Simulation summary

Within HSE06 ΔSCF, a Hf atom (bonded to 6 O at 1.91 to 2.20 Å; 6.0 Å from the defect's centre; 1.7 Å into the monoclinic HfO2 from the interface) at interstitial H (charge -1; 4.2 Å into the monoclinic HfO2 from the interface) in a stack of monoclinic HfO₂(001) film on an amorphous SiO₂ substrate (remark: atoms' shifts narrowly missed their lab check; one small model of the interface; the frozen core made Hf's shifts 21% too large in test molecules) is found to have a Hf 4f core-level shift (CLS) referenced to the mean binding energy within the m-HfO₂ in the absence of the defect of -0.50 eV.
A Hf atom (bonded to 6 O at 1.94 to 2.22 Å; 2.4 Å from the defect's centre; 0.7 Å into the amorphous HfO2 from the interface) at an O vacancy (charge +2; 1.3 Å into the amorphous In2O3 from the interface) in a stack of a-HfO₂/a-In₂O₃ stack was studied in HSE06 ΔSCF (remark: atoms' shifts narrowly missed their lab check; one small model of the interface; includes a wider rearrangement of the stack; the frozen core made Hf's shifts 21% too large in test molecules), where its Hf 4f binding energy shift with respect to the same atom without the defect equals 0.09 eV.
A Hf atom (bonded to 6 O at 2.05 to 2.26 Å and 1 N at 2.09 Å; bonded to the added N; 3.2 Å into the monoclinic HfO2(010) from the electrode's outer plane) at N on O's site (1.7 Å into the monoclinic HfO2(010) from the electrode's outer plane) in a stack of sandwich of m-phase HfO₂(010) between molybdenum (110) slabs (oxygen content raised by 5.6 atoms per nm²) was studied in LAK ΔSCF on r2SCAN geometries (remark: atoms' shifts narrowly missed their lab check; one small model of the interface; the shift's zero is unsure by a few tenths of an eV; the frozen core made Hf's shifts 21% too large in test molecules), where its Hf 4f BE shift (zero at the mean line of defect-free monoclinic HfO₂(010), 3–5.5 Å from the metal) equals -0.82 eV.
A Hf atom (bonded to 6 O at 1.95 to 2.47 Å; 2.5 Å from the defect's centre; 0.6 Å into the amorphous HfO2 from the SiO2/HfO2 interface nearest the channel's upper face) at an O vacancy (charge 0; 1.6 Å into the amorphous HfO2 from the SiO2/HfO2 interface nearest the channel's upper face) in a stack of HfO₂-on-SiO₂ dielectric stack on the (001) surface of silicon was studied in HSE06 ΔSCF (remark: atoms' shifts narrowly missed their lab check; one small model of the interface; atoms move off their sites; the defect has rebonded away from its first site; a final state kept from drawing electrons into an empty level; the frozen core made Hf's shifts 21% too large in test molecules), where its Hf 4f CLS vs. mean BE inside defect-free a-HfO₂ equals -0.38 eV.
A defect pair of a hafnium-on-gallium substitution and a magnesium-on-gallium substitution in monoclinic Ga₂O₃ (charge 0, on the Ga site with 6 O at 1.94 to 2.07 Å, atom: Hf with 6 O at 1.97 to 2.19 Å, part of the defect) was studied in PBEsol ΔSCF on r2SCAN geometries (remark: such values missed their lab check, which had only other elements; the frozen core may make Hf's shifts 10 to 20% too large), where its Hf 4f core-level shift with respect to Hf_Ga in the +1 charge state equals -0.51 eV.
A Hf atom (bonded to 5 O at 1.91 to 2.18 Å and 1 Cl at 2.74 Å; bonded to the added Cl; 2.3 Å into the amorphous HfO2 from the interface) at an O dangling bond (backed by two Hf) with Cl in place of the O (charge 0; 1.0 Å into the amorphous HfO2 from the interface) in a stack of a-HfO₂/1L-WS₂ heterostructure was studied in r2SCAN ΔSCF on HSE06+D3(BJ) geometries (remark: atoms' shifts narrowly missed their lab check; one small model of the interface; the frozen core made Hf's shifts 21% too large in test molecules), where its Hf 4f binding energy shift with respect to the same atom without the defect equals -0.01 eV.
Within HSE06 ΔSCF on r2SCAN geometries, a defect pair of a hafnium-on-aluminum substitution and a zirconium-on-aluminum substitution in corundum (Al₂O₃) (charge -2, atom: Hf with 6 O at 2.08 to 2.24 Å and 1 Zr at 2.52 Å, part of the defect) (remark: such values missed their lab check, which had only other elements; the frozen core may make Hf's shifts 10 to 20% too large) is found to have a Hf 4f core-level shift with respect to Hf_Al in the +1 charge state of -5.69 eV.
C on O's site next to La on Hf's site in monoclinic HfO2 (P21/c) (charge -1, on the O site with 4 Hf at 2.14 to 2.25 Å, atom: Hf with 6 O at 2.02 to 2.38 Å and 1 C at 2.09 Å, 2.1 Å from the defect) was studied in r2SCAN ΔSCF (remark: such values missed their lab check, which had only other elements; the frozen core may make Hf's shifts 10 to 20% too large), where its Hf 4f binding energy shift with respect to the pristine bulk equals -1.18 eV, its initial-state component of the hafnium 4f XPS chemical shift, referenced to the defect-free host equals -0.94 eV and its core-hole screening component of the hafnium 4f XPS chemical shift vs. the defect-free crystal equals -0.24 eV.